Calculated properties

optB86b-vdW predicts that a bilayer of BiTeBr (Br-Bi-Te from the bottom) on BiTeBr (Te-Bi-Br from the bottom) sliding from AbC AcB to AbC BaC stacking (bottom-up stacking notation, uppercase anions) (remark: not checked against measurements) has an a (fixed at the monolayer value) of 4.265 Å, a change in the electrostatic potential jump, upper minus lower vacuum of 17.3 mV, a switchable P_2D (half the absolute change in vertical dipole per area) of 0.077 pC/m, a C11 (2D, monolayer) of 29.7 N/m and a C12 (2D, monolayer) of 8.0 N/m.
binary-encounter-Bethe (BEB) theory on G0W0 levels//ωB97X-D3(BJ) gives gaseous n-C3F7I (name: heptafluoro-1-iodopropane) (remark: this method missed its lab check) a peak value of the total electron ionisation cross-section Q_ion of 16.7 Å².
DFT-HSE06 gives Ge on Si's site next to P on Si's site in β-Si3N4 (space group P63/m) (charge 0, spin 1/2, about C1 symmetry, nucleus: P with 4 N at 1.57 to 1.67 Å, part of the defect, 3.07 Å from the atom with the most spin) (remark: this charge is never the stable one; the isotropic part lacks core polarization) a ³¹P isotropic hyperfine interaction a_iso of 160 MHz and an anisotropic part of the ³¹P hyperfine tensor, (A∥ − a_iso)/2 of 18.1 MHz.
rev-vdW-DF2 predicts that Si2Cl6 on the Si-terminated (112) surface of tetragonal MoSi2 bearing 2.4 (CH3)3CN species per nm² (surface cell area 1.65 nm²) has a longest Cl-Si bond length in the adsorbate of 2.05 Å and an intra-adsorbate Si–Si bond length of 2.34 Å.
HSE06 on r2SCAN geometries predicts that heavily lutetium-doped β-Ga2O3 (C2/m) with dopants occupying 4.17% of the gallium sites (1.6×10²¹ atoms/cm³) (periodic supercell, dopant charge state q = 0, site next to 6 O, undoped r2SCAN cell parameters, site point group m, SOC not included) (remark: not checked against measurements) has a conduction-band velocity normalised to the undoped value, after correction for supercell folding, at the energy to which one electron per dopant would fill the band of 1, a spectral weight of the unfolded conduction band at the level corresponding to one electron per dopant of 96 %, a Lu-projected weight of the conduction band at the EF expected for one electron per dopant of 0.8 % and a conduction-band character from the original atom on the dopant site before substitution, at the one-electron-per-dopant Fermi level of 2.1 %.
DFT-r2SCAN predicts that Hf on Y's site next to Si on Y's site in cubic Y2O3 (space group Ia-3) (charge -1, C1 symmetry, atom: the defect's Si, with 2 O as neighbours) has a largest eigenvalue of the on-site force-constant matrix (all other atoms held fixed) of 24.6 eV/Å², a second-largest eigenvalue of the single-atom Hessian (all other atoms frozen) of 17.9 eV/Å² and a minimum principal value of the onsite force-constant tensor Φii (all other atoms clamped) of 4.74 eV/Å².
r2SCAN+rVV10 predicts that hexafluorobutadiene adsorbed on aminated monoclinic HfO2(001), with 3.8 bridging NH2 and 3.8 bridging OH per nm² (adsorbed without dissociation, 0.95/nm²) (remark: the surface is metastable, as it has a lower form; at best metastable, as a reacted form is lower in r2SCAN+rVV10) has a shortest interfacial F-Hf bond, adsorbate F to substrate Hf of 2.80 Å and a largest-magnitude change in C-F bond length on adsorption (signed) of 0.019 Å.
PBE0-D3(BJ)//ωB97X-D3(BJ) gives the gas-phase reaction Hf(MeCp)2(CH3)2 + SiH(NH2)3 → HfH(MeCp)2(CH3) + Si(CH3)(NH2)3 (second reactant: a molecular model of a hydride on nitride; surface modeled: silicon nitride) (remark: not checked against measurements) a ΔH of reaction at 298 K of -23.1 kJ/mol.
RPBE at r2SCAN's lattice predicts that the O self-interstitial complexed with substitutional Mo on the In site (O_i–Mo_In) in bixbyite indium oxide (charge +1, C1 symmetry, local vibrational mode: the 2nd highest of 6) (remark: its lab check passed, but had no case like this) has a ν_harm of 710 cm⁻¹.
rev-vdW-DF2 gives atomic O adsorbed on Al/Cu-terminated θ-CuAl2(101) a q_Bader(ads) of -1.79 e, a Δφ on adsorption at 1.41 nm² per adsorbate of -0.02 eV and a highest harmonic vibrational frequency of the adsorbate of 567 cm⁻¹.
HSE06 on r2SCAN geometries predicts that a Ga atom (bonded to 5 O; 3.18 Å from the defect) at an O vacancy with one H 3.9 Å away (charge -1; as H on metal; the missing O was bonded to 1 Ga and 3 Zn; the metals nearest to the vacant site are Ga at 1.6 Å, Zn at 1.6 Å, Ga at 2.0 Å, Ga at 3.2 Å and Ga at 3.3 Å) in amorphous In-Ga-Zn oxide (In:Ga:Zn = 1:3:2) (remark: such values missed their lab check; a learned potential made the glass; it may ionize in a larger cell; metals trap two of the electrons, and in HSE06 such forms are almost never as stable as charge +1) has a nuclear quadrupole coupling constant C_Q of ⁷¹Ga of 18.0 MHz.
PBE0-D3(BJ)/SMD//B3LYP-D4 gives the aqueous cleavage of the Si-O bond of Si(OSiH3)(OH)2-OSiH3 (a cluster model of SiO2) by acid hydrolysis with H3O⁺ (1 further explicit water, etchant at 1 mol/L, associative path) (remark: this method missed its lab check; with so few waters the barrier may be far off) an effective activation Gibbs energy at 25 °C (maximum rise above the lowest preceding minimum, reactants included) of 81.9 kJ/mol and a base-10 logarithm of the per-bond Eyring rate in s⁻¹ at 25 °C and an etchant concentration of 1 mol L⁻¹ of -1.6.
optB88-vdW//rev-vdW-DF2 gives H* on Ir(111) with 5.0 pre-adsorbed CH3C* per nm² (surface cell area 1.61 nm²) (remark: the same calculation in rev-vdW-DF2 missed its lab check on clean surfaces; the clean surface's cell may differ in width) a change in E_ads with respect to the pristine surface (positive = less strongly bound) of 0.05 eV.
PBEsol on HSE06 geometries gives a N vacancy defect complexed with substitutional Sn on the Ga site (Vac_N–Sn_Ga) in wurtzite gallium nitride (charge +1, spin 1/2, about C1 symmetry, nucleus: Ga with 3 N at 1.92 to 1.94 Å, 3.4 Å from the atom with the most spin) (remark: the isotropic part lacks core polarization) a Fermi contact term for ⁶⁹Ga of 426 MHz and a ⁶⁹Ga anisotropic hyperfine parameter b (A∥ = a + 2b) of 25.3 MHz.
r2SCAN+rVV10 gives the reaction S-H* + WF6 → S-WF5* + HF (first ligand exchange) on zinc-blende ZnS(110) surface at a H2S coverage of one per top Zn, with one third of the H2S present as SH + H (1.22 nm² surface cell) (remark: the reference surface relaxed to a lower form) a W-S bond length of the newly formed bond in the product of 2.26 Å.
HSE06-D3(BJ)//r2SCAN+rVV10 predicts that the etch step (*Ge)(*GeH)(*Si)Si(OH) + H2O(g) → (*Ge)(*Si)Si(OH)2 + *GeH2 (H2O breaking the Si-Ge dimer bond) on Si0.5Ge0.5(100)-(2×1), with one H on each dimer atom (at the Si that starts bonded to O at 1.66, Si at 2.36, Ge at 2.40 and Ge at 2.46 Å, whose 2.46 Å bond breaks, 1.22 nm² cell) (remark: not checked against measurements; one random arrangement of the alloy) has an adsorption energy ΔE_ads of the unreacted species (more negative = more strongly bound) of -0.50 eV.